MnFePd3Ni3 (space group Pmmm) / DFT-r2SCAN / density of states N(E) averaged over approximately EF ± 0.2 eV: 0.473 states/eV per atom / spin polarisation of the electronic states near the Fermi level: -43.36 % / maximum spin magnetic moment on a single atom: 3.990 μ_B
Hf2TiNbN4 (space group Pmmm), +2% equibiaxial strain in (100) / revTPSS / density of states N(E) averaged over approximately EF ± 0.2 eV: 0.396 states/eV per atom
LiMgAuSn (space group F-43m) / DFT-r2SCAN / density of states N(E) averaged over approximately EF ± 0.2 eV: 0.141 states/eV per atom
Si2CGe (space group R3m), +0.5% equibiaxial strain in (0001) / DFT (LDA) / density of states N(E) averaged over approximately EF ± 0.2 eV: 0.188 states/eV per atom